crystal	symmetry	case	method	remark	result	experiment
TiSnPtTe6	#8	-	r²SCAN+rVV10	-	mean distance from the Te site to its 3 nearest neighbours 2.817 Å	-
CsIH6	#166	-	PET-MAD-S 1.6 (machine-learned potential)	-	volume 19.3 Å³ per atom	-
Ti3PtSi4	#6	+1.5% uniaxial strain along [001], other dimensions held	LDA	-	density of states within about 0.2 eV of the Fermi level 0.623 states/eV per atom	-
TaMoCo4Al2	#123	-	PBEsol+SOC	-	density of states within about 0.2 eV of the Fermi level 0.748 states/eV per atom; largest spin moment on one atom 0.997 μB; largest orbital moment on one atom, in size 0.045 μB	-
Ti2V3Rh	R-3m	on the lattice of Hf2V3Rh	OFR2	-	density of states within about 0.2 eV of the Fermi level 0.622 states/eV per atom	-
PbSi3	#115	-	MACE-MPA-0 (machine-learned potential)	-	shear modulus (Hill average) 22.48 GPa; Young's modulus (Hill average) 59.55 GPa; elastic constant C11 86.58 GPa; elastic constant C12 31.28 GPa; elastic constant C13 46.89 GPa; elastic constant C33 89.43 GPa	-
VS2	P-6m2	-	rev-vdW-DF2	-	net magnetic moment 0.25 μB per atom	-
Co2PtCu	#99	on the lattice of Co2NiCu	PBEsol	doubtful	magnetocrystalline anisotropy (positive for an easy axis) -0.015 meV/atom; magnetocrystalline anisotropy per volume (positive for an easy axis) -0.220 MJ/m³	-
Cs2Mg2Zn6As3P3	#5	C2 order with 73% unlike pairs	WC	doubtful: it includes the strain energy of another functional's geometry	formation energy -0.38 eV per atom	-
Ba2ZnAl	#44	-1.5% biaxial strain in the (100) plane	r2SCAN	doubtful: the k-mesh, or the interpolation on it, may be too coarse	shortest distance from Zn to its first shell of neighbours 2.559 Å; longest distance from Zn to its first shell of neighbours 2.559 Å; strain normal to the (100) plane 0.795 %	-
Ti2TaS2Se4	#156	on the lattice of Ti2VS2Se4	LDA	-	density of states within about 0.2 eV of the Fermi level 0.423 states/eV per atom	-
CsCl-type CoSi	Pm-3m	spins ferromagnetic	MN15-L	-	net magnetic moment 0.40 μB per atom	-
ZnAlInS2Te2	C2	-	PBEsol+D3(BJ)	-	calculated band gap 0.93 eV	-
delta-Pd2Al3	-	+3.38% shear strain between [0001] and [11-20]	LDA	-	density of states within about 0.2 eV of the Fermi level 0.234 states/eV per atom	-
Ba2AlNbO6	Fm-3m	-	HSE06	doubtful	mean electron effective mass 0.97 electron masses	-
Sr2CdZnO2S2	#156	-	HSE06+BSE	-	refractive index at 589 nm with excitons 2.403	-
Nb2O5	C2/m	+1.12% shear strain between [100] and [010]	PBEsol	-	mean electron effective mass 0.72 electron masses	unstrained Nb2O5 (phase not stated): electron mass = 3 m_e (density-of-states)
MgMn2C	#160	-	HISS	doubtful	volume 15.7 Å³ per atom	-
VPtGa	Cmcm	-1.5% uniaxial strain along [010]	HSE12s	-	calculated band gap 0.00 eV	-
Ti2Mo8AlNi	P-1	at 6 GPa	r2SCAN	-	calculated band gap 0.00 eV	-
CuY	Pm-3m	-	PBEsol	-	density 6.308 g/cm³; mean distance to the nearest neighbour 2.965 Å; lattice constant a 3.424 Å; mean distance from the Cu site to its 8 nearest neighbours 2.965 Å	a = 3.476 Å (CsCl type, 298 K)
PbMgSn3Se2Te3	Amm2	-1% biaxial strain in the (001) plane	r2SCAN	doubtful	energy relative to the unstrained cell 2.487 meV/atom	-
Fe2NiPtGe8	#71	on the lattice of Fe2CoNiGe8	HSE06	-	calculated band gap 0.00 eV	-
NiAu3In	#107	-	r2SCAN	-	lattice constant a 3.130 Å; lattice constant c 17.26 Å; density 15.02 g/cm³; mean distance to the nearest neighbour 2.753 Å; shortest distance from Au to its first shell of neighbours 2.637 Å; longest distance from Au to its first shell of neighbours 3.300 Å	-